DFT results

Compound	Space group	System	Method	Remark	Result
Mo(110) with adsorbed Al(CH<sub>3</sub>)I<sub>2</sub>	-	-	optB88-vdW//rev-vdW-DF2	the same calculation in rev-vdW-DF2 missed its lab check; a bond is so stretched that an adsorbate may be little more than its pieces; a pose with a barely broken bond is lower; some starts fell apart, so it may be short-lived	adsorption energy (negative if bound) -4.02 eV; formation energy (against Al(s), CH4(g), HI(g) and H2(g)) -5.53 eV
titanium disilicide (TiSi<sub>2</sub>)	Fddd, #70	carbon interstitial, most stable site, C next to 4 Si	r²SCAN	-	shortest C-Si distance 1.92 Å; distance of C from the nearest ideal Si site 1.63 Å
rutile-structured TiO<sub>2</sub> with V-for-Ti and N-for-O substitutions (2 and 2, respectively, per 8-f.u. supercell)	-	lowest arrangement found, stress-free, space group P1, the ideal rutile cell's axes a ≤ b	PBEsol	the same calculation in r2SCAN+rVV10 missed its lab check; the cell is polar, so this may be a frozen ferroelectric's response; undoped rutile TiO2 comes out much too soft	soft-mode frequency along a 197 cm-1; soft-mode frequency along b 77 cm-1; soft-mode frequency along c 77 cm-1; soft-mode share of the ionic permittivity along a 0.40; soft-mode share of the ionic permittivity along b 0.11; soft-mode share of the ionic permittivity along c 0.11
Cu(100), with half a layer of Cl in fourfold hollows (c(2×2))	-	recoil ejection of Cl from the surface, kick along the outward normal to the Cl atom, which has 4 Cl-Cu bonds to the surface and is outermost, 1.01 nm² cell at 0 K	RPBE on r2SCAN geometries	the same calculation in r2SCAN missed its lab check on differences between elements' cohesive energies	frozen-atom removal energy (to take neutral Cl far away with every atom frozen) 2.72 eV
the gas-phase ion-pair formation e⁻ + Rh(C2H4)2 → Rh(C2H4)⁻ + C2H4⁺ + e⁻	-	-	ωB97M-V//ωB97X-D3(BJ)	not checked against measurements; spin-contaminated	thermochemical threshold energy at 0 K 11.31 eV
the reaction TiI4(g) + 4/3 SiH3N(CH3)2(g) → TiSi(s) + 1/3 SiI4(g) + 4/3 HN(CH3)2(g) + 8/3 HI(g)	-	-	RPBE//rev-vdW-DF2	this method missed its lab check, putting depositions too far uphill	electronic reaction energy 2.19 eV; reaction free energy with each gas at 1 bar (200 °C) 1.05 eV; reaction free energy with each gas at 1 bar (300 °C) 0.83 eV; reaction free energy with each gas at 1 bar (400 °C) 0.60 eV
uncharged aqueous species [Ce(C<sub>3</sub>H<sub>2</sub>O<sub>4</sub>)(OH)(H<sub>2</sub>O)<sub>6</sub>]	-	dodecahedral, doublet, ligand bound by 1 carboxyl O; ligand, in any protonation state: malonate	B3LYP-D4/C-PCM with 12 explicit outer waters	-	mean bond length from Ce to the ligand's carboxyl O 2.450 Å; mean bond length from Ce to hydroxide 2.392 Å; mean bond length from Ce to water 2.619 Å; number of hydrogen bonds donated to the outer waters 10; number of hydrogen bonds accepted from the outer waters 9
Ni(111) with adsorbed CH<sub>2</sub>CHC	-	-	rev-vdW-DF2	-	net Bader charge on the adsorbate -0.49 e; work function change on adsorption (one adsorbate per 0.85 nm²) -0.47 eV; highest harmonic wavenumber of the adsorbate 3045 cm-1
SiO2 on relaxed Si0.5Ge0.5(001)	-	O atom (bonded to 2 Si at 1.60 to 1.63 Å with an angle of 135°; 3.4 Å from the defect's centre; 1.6 Å into the amorphous SiO2 from the interface) at a Ge dangling bond (backed by two Si and one Ge) (charge 0; spin moment 1 μB; 0.5 Å into the Si0.5Ge0.5 from the interface) in a stack	HSE06 ΔSCF	atoms' shifts narrowly missed their lab check; one small model of the interface; the alloy is an ordered stand-in; the mean of any spin-split line	core-level O 1s binding-energy shift (relative to the mean line inside the amorphous SiO2 without the defect) -0.82 eV
hafnium oxide (HfO<sub>2</sub>)	-	recoil event initiated on the oxygen sublattice, monoclinic baddeleyite structure, axes a < b < c, β = 99°, bonded to 4 Hf, 192-atom cell at 0 K, kicked about 3° off [001], 50° from pointing at a bonded neighbour, on a line that passes 0.2 Å from the O atom 2.6 Å ahead, one trajectory after a recoil of 20.6 eV	r2SCAN molecular dynamics	may be off, as a trajectory didn't conserve energy well	kinetic energy of the struck atom (at 27.36 fs) 1.44 eV; kinetic energy of the struck atom (at 41.97 fs) 0.18 eV; kinetic energy of the struck atom (at 62.26 fs) 0.42 eV; kinetic energy of the struck atom (at 95.95 fs) 0.33 eV; kinetic energy of the struck atom (at 140.44 fs) 0.43 eV; kinetic energy of the struck atom (at 209.15 fs) 0.05 eV
Ru(10-11) with adsorbed CH<sub>4</sub>	-	-	detailed balance with unit sticking on optB88-vdW//rev-vdW-DF2	the same calculation in rev-vdW-DF2 missed its lab check on binding energies	log10 of the desorption rate constant in s⁻¹ (200 °C) 11.2; log10 of the desorption rate constant in s⁻¹ (300 °C) 11.4; log10 of the desorption rate constant in s⁻¹ (400 °C) 11.5
iridium (Ir)	-	substitutional zinc	RPBE	the same calculation in PBEsol missed its lab check	isotropic principal value of the elastic dipole (positive if it expands the crystal) -0.5 eV
bromellite (beryllium oxide)	-	lithium dopant on a beryllium site	HSE06	a lower state may be missing; not checked against measurements	zero phonon line (electron capture at charge 0) 8.76 eV; relaxation energy (electron capture at charge 0) 1.36 eV; mean phonon energy (electron capture at charge 0) 106 meV; lower bound on the Huang Rhys factor (electron capture at charge 0) 12.9; classical barrier to nonradiative capture (electron capture at charge 0) 10.02 eV; emission peak if radiative (electron capture at charge 0) 7.39 eV
amorphous InGaZnO4 of low density (5.53 g/cm³)	-	In atom (bonded to 5 O; 3.92 Å from the defect) at an O vacancy holding one H (charge +1; as H on metal; the missing O was bonded to 3 In and 1 Zn; nearest metals In at 1.8 Å, In at 2.5 Å, In at 2.8 Å, In at 2.9 Å and Zn at 3.0 Å)	LAK on r2SCAN geometries	such values missed their lab check, which had only other elements; a learned potential made the glass	quadrupole coupling C_Q of ¹¹⁵In 179 MHz
a-Al<sub>2</sub>O<sub>3</sub> (7.2 OH/nm²)	-	SiHCl3 adsorbed, 1.11 nm² cell, gas at 10 Pa	transition-state theory on r2SCAN+rVV10	not checked against measurements; includes a surface proton's move; one patch of a glass that a learned potential made; the slab has a lower form	log10 of the equilibrium fractional coverage by the intact molecule, ignoring reactions (250 °C) -4.7
clean (100) surface of TiN	-	reaction SiH(NMe2)3 → SiH(NMe2)2* + NMe2* (dissociative adsorption), 1.16 nm² cell	RPBE//r2SCAN+rVV10	r2SCAN+rVV10 missed its lab check on barriers; its electronic state is in doubt	activation barrier (from the adsorbed state) 0.17 eV; transition-state energy (relative to the separated reactants) 1.50 eV; reverse barrier 0.07 eV; overall barrier (largest rise from any state to a later one) 1.50 eV
Li-Ag-In compound Li<sub>2</sub>AgIn	F-43m, #216	(110) top surface, current in that plane and perpendicular to [1-10], single crystal with fully diffuse surfaces	r2SCAN + a Boltzmann size-effect model	not checked against measurements; its bulk resistivity comes from a calculation that missed its lab check	square-wire resistivity at 295 K (5 nm wide) 27.1 μΩ cm; square-wire resistivity at 295 K (10 nm wide) 17.5 μΩ cm; square-wire resistivity at 295 K (20 nm wide) 12.5 μΩ cm
a vacancy of N at the 180° domain wall on (21-30) in wurtzite AlN	-	an IDB* with a kink every 2½ cells, whose step moves those kinks, charge +3, one defect per 123 Å² of wall	r2SCAN+rVV10	not checked against measurements	barrier for the same area of wall without the defect 1.518 eV
first transition state in the aqueous cleavage of the Si-O bond of Si(OH)3-OAs(OH)2 (a cluster model of arsenic-doped oxide) by OH⁻	-	3 further explicit waters, etchant at 1 mol/L, associative path; at this point: Si-O forms and H transfer	B3LYP-D4/C-PCM	-	Si-O distance (bond to the leaving group) 1.659 Å; magnitude of the imaginary frequency 313 cm-1; Si-O distance (forming bond) 1.964 Å; angle between the forming bond and the bond to the leaving group 87 degrees
hexagonal close-packed rhenium	-	r2SCAN structure	PBEsol	the lattice has imaginary phonons at 295 K in one or more functionals	ballistic conductance per area (across the (0001) plane) 1.53 ×10¹⁵ S/m²; ballistic conductance per area (across the (10-10) plane) 1.14 ×10¹⁵ S/m²; ballistic conductance per area (across the (11-20) plane) 1.14 ×10¹⁵ S/m²; ballistic conductance per area (across the (10-11) plane) 1.24 ×10¹⁵ S/m²
Ge-substituted Pca2₁ Hf<sub>0.5</sub>Zr<sub>0.5</sub>O<sub>2</sub>, 6.25% of cation sites	-	(111) film at +1% biaxial strain, one quasi-random Hf15Zr15Ge2O64 cell, single domain, axis 1 the long one and 3 along the polarization as counted from fluorite	r²SCAN	not checked against measurements	piezoelectric constant e33 -2.02 C/m²; piezoelectric constant e31 -3.43 C/m²; piezoelectric constant e32 -1.97 C/m²; piezoelectric constant e15 -0.69 C/m²; piezoelectric constant e24 0.69 C/m²
isolated system of one neutral titanium atom and one neutral nickel atom	-	lowest electronic state found, head-on collision, by centre-of-mass energy	scalar-relativistic ωB97M-V	not checked against measurements	distance of closest approach (at 1000 eV) 0.512 Å; distance of closest approach (at 3000 eV) 0.3493 Å
gaseous tBu	-	name: tert-butyl radical	r2SCAN-D4//ωB97X-D3(BJ)	not checked against measurements	vertical ionization energy 7.17 eV
4H-SiC	P63mc	interstitial B, net spin 1 μB at charge 0 and 0 μB at charge -1	DD-r2SCAN	one charge is never the lowest (negative U)	mass-weighted displacement ΔQ between the charge states (0/-1) 2.10 amu^½ Å; largest displacement of an atom between the charge states (0/-1) 0.35 Å
amorphous In-Ga-Zn-O (In:Ga:Zn = 5:1:3)	-	10 non-hydroxyl O atoms (those within 4 Å of the defect) at interstitial H (charge -1; as a hydroxyl; nearest metals In at 2.4 Å, In at 2.6 Å, In at 2.6 Å, Ga at 2.7 Å and In at 3.0 Å)	r²SCAN	not checked against measurements; a learned potential made the glass; the structure isn't a minimum in HSE06; it may ionize in a larger cell; metals trap two of the electrons, and in HSE06 such forms are almost never as stable as charge +1; without the cell's charged background, about 0.2 eV higher per unit of positive charge	mean initial-state O 1s binding-energy shift (relative to the same atoms without the defect) -0.06 eV
Ti-substituted Pca2₁ HfO<sub>2</sub>, 6.25% of cation sites	-	(001) film at +1% biaxial strain, one quasi-random Hf30Ti2O64 cell	r²SCAN	not checked against measurements	lattice constant a 5.295 Å; lattice constant b 5.061 Å; lattice constant c 5.023 Å
isolated system of one neutral sodium atom and one neutral potassium atom	-	lowest electronic state found, spin-unrestricted	scalar-relativistic r2SCAN	-	expectation value of S² (0.125 Å apart) 0.00; expectation value of S² (0.15 Å apart) 0.00; expectation value of S² (0.2 Å apart) 0.00; expectation value of S² (0.25 Å apart) 0.00; expectation value of S² (0.3 Å apart) 0.00; expectation value of S² (0.35 Å apart) 2.00
Cr(CO)<sub>6</sub> adsorbate on a bare silicon (100) substrate, p(2×2) buckled-dimer surface	-	coverage 0.85 per nm², intact	rev-vdW-DF2//r2SCAN+rVV10	the same calculation in r2SCAN+rVV10 missed its lab check	adsorption energy (negative if bound) -0.54 eV
the reactant complex of the gas-phase abstraction WF6 + SiCl3 → WF5 + SiCl3F	-	doublet	ωB97M-V//ωB97X-D3(BJ)	not checked against measurements; strong spin-orbit coupling is left out	enthalpy at 298 K relative to the separated reactants -5.6 kJ/mol
isolated system of one neutral cobalt atom and one neutral tungsten atom	-	lowest electronic state found	scalar-relativistic r2SCAN	-	highest occupied orbital energy (0.3 Å apart) -5.62 eV; highest occupied orbital energy (0.35 Å apart) -7.18 eV; highest occupied orbital energy (0.4 Å apart) -5.64 eV; highest occupied orbital energy (0.45 Å apart) -4.99 eV; highest occupied orbital energy (0.5 Å apart) -4.47 eV; highest occupied orbital energy (0.6 Å apart) -4.01 eV
a-GaZnO (Ga:Zn = 2:1)	-	O atom (bonded to 2 Ga and 1 Zn; 3.98 Å from the defect) at interstitial H (charge +1; as a hydroxyl; nearest metals Zn at 2.3 Å, Ga at 2.4 Å, Zn at 2.6 Å, Zn at 2.8 Å and Ga at 3.1 Å)	r²SCAN	such values missed their lab check; a learned potential made the glass	quadrupole coupling C_Q of ¹⁷O 5.53 MHz; field-gradient asymmetry η 0.48
an O vacancy near the interface of amorphous HfO2 on amorphous In3GaZn2O8	-	0.5 Å into the amorphous In3GaZn2O8 from interface 2, total charge +2, reaction: H in the O vacancy + H on a nearby anion → the vacancy + H2	HSE06	one path at one site in one model; not checked against measurements	forward barrier 1.24 eV; reverse barrier 0.03 eV; reaction energy (final less initial state) 1.21 eV